Simulation summary

According to DFT-HSE06, TiTaW2 (#216) has a DOS within ~0.2 eV of EF of 0.874 states/eV per atom and an average Fermi velocity of 6.531 10⁵ m/s. According to DFT-r2SCAN, ordered Ba0.5Sr1.5Zn (#99) has a DOS within ~0.2 eV of EF of 0.826 states/eV per atom, an intraband plasma frequency ωp (isotropic average) of 3.229 eV, a bare in-plane plasma frequency ωp,ab of 3.474 eV, a ħω_p,c of 2.675 eV, a ρ0λ averaged over transport directions of 22.39 10⁻¹⁶ Ω m² and a product of resistivity and electron mean free path in the ab plane of 19.36 10⁻¹⁶ Ω m². At the optB86b-vdW level, Mo4ZnC2P (#187) shows a DOS within ~0.2 eV of EF of 0.485 states/eV per atom. According to OFR2, TaV2Si6 (#21) (fixed TaNb2Si6 cell) has a DOS within ~0.2 eV of EF of 0.493 states/eV per atom. At the DFT (LDA) level, bct Sn (#139) shows a DOS within ~0.2 eV of EF of 0.530 states/eV per atom and an average Fermi velocity of 15.19 10⁵ m/s. At the DFT-r2SCAN level, LaLuPS (#160) shows a DOS within ~0.2 eV of EF of 0.328 states/eV per atom, an average Fermi velocity of 7.016 10⁵ m/s, an intraband plasma frequency ωp (isotropic average) of 4.710 eV, a bare in-plane plasma frequency ωp,ab of 4.688 eV, a ħω_p,c of 4.754 eV and a ρ0λ averaged over transport directions of 17.38 10⁻¹⁶ Ω m². At the DFT (LDA) level, ordered W0.375Mo0.625 (#115) (fixed Ta3Mo5 cell) (remark: doubtful: the average over energy may be far from the value at the Fermi level itself, and can even change the other way) shows a DOS within ~0.2 eV of EF of 0.599 states/eV per atom. According to HSE12s, ScPt2Zn (#139) has a DOS within ~0.2 eV of EF of 0.239 states/eV per atom and an average Fermi velocity of 9.057 10⁵ m/s. According to DFT (LDA), ordered Sn0.5Ge0.5 (#8) has a DOS within ~0.2 eV of EF of 0.139 states/eV per atom. According to r2SCAN-L, Y3ZrN4 (Cmmm) has a DOS within ~0.2 eV of EF of 0.150 states/eV per atom. According to WC, NiCu3 (#221) has a DOS within ~0.2 eV of EF of 0.590 states/eV per atom and an average Fermi velocity of 4.438 10⁵ m/s. At the DFT-HSE06 level, Sc2RuIn (#123) shows a DOS within ~0.2 eV of EF of 0.248 states/eV per atom and an average Fermi velocity of 7.326 10⁵ m/s. At the DFT-r2SCAN level, Y3NiZn2Al3 (#189) shows a DOS within ~0.2 eV of EF of 0.597 states/eV per atom. At the WC level, Ga4NAs3 (Amm2) shows a DOS within ~0.2 eV of EF of 0.142 states/eV per atom. According to AM05, BaMgAl (#139) ([110] axis strained uniaxially by +2%) has a DOS within ~0.2 eV of EF of 0.699 states/eV per atom, an E(ε) − E(0) of 1.727 meV/atom and an axial stress under uniaxial loading (tensile positive) of 0.877 GPa. According to DFT-r2SCAN, In3AlAs2Bi2 (Fmm2) has a DOS within ~0.2 eV of EF of 0.018 states/eV per atom. According to rMS-RPBEl, MnFe2ZnN (#123) (biaxial ε∥ = -1%, (110) plane) has a DOS within ~0.2 eV of EF of 0.554 states/eV per atom, a spin polarization near EF of -42.61 % and a highest spin magnetic moment among all atomic sites of 3.290 μB. According to rSCAN, Y3ZrO (#221) has a DOS within ~0.2 eV of EF of 1.199 states/eV per atom. At the DFT-HSE06 level, Sr2CuPbTe4 (#10) shows a DOS within ~0.2 eV of EF of 0.508 states/eV per atom. At the DFT-HSE06 level, MgGa3O (Pm-3m) shows a DOS within ~0.2 eV of EF of 0.294 states/eV per atom. According to DFT-r2SCAN, Ta3MoSnP3 (#38) has a DOS within ~0.2 eV of EF of 0.414 states/eV per atom. At the DFT-HSE06 level, BP (P-6m2) shows a DOS within ~0.2 eV of EF of 0.248 states/eV per atom and an average Fermi velocity of 17.96 10⁵ m/s. At the DFT-PBEsol level, Sc4SbS4 (#87) (fixed Sc4AsS4 cell) (remark: doubtful: the average over energy may be far from the value at the Fermi level itself, and can even change the other way) shows a DOS within ~0.2 eV of EF of 0.287 states/eV per atom. At the DFT-r2SCAN level, SrMgCu2Si2 (#164) (fixed SrMgPt2Si2 cell) shows a DOS within ~0.2 eV of EF of 0.407 states/eV per atom, an intraband plasma frequency ωp (isotropic average) of 4.616 eV, a bare in-plane plasma frequency ωp,ab of 4.918 eV, a ħω_p,c of 3.943 eV, a ρ0λ averaged over transport directions of 14.98 10⁻¹⁶ Ω m² and a product of resistivity and electron mean free path in the ab plane of 13.60 10⁻¹⁶ Ω m². At the DFT-PBEsol level, SrAgPdGe2 (#119) shows a DOS within ~0.2 eV of EF of 0.468 states/eV per atom, a Hill-averaged shear modulus GH of 35.08 GPa, a Hill Young's modulus EH of 92.31 GPa, a C11 of 138.0 GPa, a C12 of 37.43 GPa and a C13 of 68.60 GPa. At the DFT-HSE06 level, CaLa2GeN (#123) shows a DOS within ~0.2 eV of EF of 0.334 states/eV per atom, a Hill-averaged shear modulus GH of 49.22 GPa, a Hill Young's modulus EH of 120.6 GPa, a C11 of 158.4 GPa, a C12 of 36.67 GPa and a C13 of 35.41 GPa. At the DFT-r2SCAN level, RhCu2In (#119) (fixed RhZn2In cell) shows a DOS within ~0.2 eV of EF of 0.469 states/eV per atom, an average Fermi velocity of 5.985 10⁵ m/s, an intraband plasma frequency ωp (isotropic average) of 5.613 eV, a bare in-plane plasma frequency ωp,ab of 4.963 eV, a ħω_p,c of 6.726 eV and a ρ0λ averaged over transport directions of 10.40 10⁻¹⁶ Ω m². At the HSEsol level, Si3C (R-3m) shows a DOS within ~0.2 eV of EF of 0.105 states/eV per atom. According to DFT (LDA), Rb2RuBr6 (#225) has a DOS within ~0.2 eV of EF of 0.638 states/eV per atom, a spin polarization near EF of -98.65 % and a highest spin magnetic moment among all atomic sites of 1.350 μB. According to DFT (LDA), Zr2Si (#140) has a DOS within ~0.2 eV of EF of 0.518 states/eV per atom. According to HSE06+D3(BJ), Zr2SiAsTe2 (P-4m2) (+2.25% biaxial strain in the (001) plane, other dimensions held) has a DOS within ~0.2 eV of EF of 0.200 states/eV per atom, an E(ε) − E(0) of 15.98 meV/atom and an average in-plane stress (σxx + σyy)/2 (tensile > 0) of 5.089 GPa. According to rSCAN, Cu2Au (#71) has a DOS within ~0.2 eV of EF of 0.264 states/eV per atom and an average Fermi velocity of 10.43 10⁵ m/s.